{"formula": "otherwise H-covered Si(110)", "case": "band of the symmetric Ge-H stretch of GeH3 bonded to Ge (2 modes per cell) at the reacting site after the step Ge2H6(g) → GeH3* + GeH3* (at two bonded surface atoms (bare Ge and bare Ge)), 1.3 nm² cell", "xc": "GGA-PBEsol", "remark": "the product may have lower forms", "harmonic wavenumber (intensity-weighted mean) [cm-1]": 2050}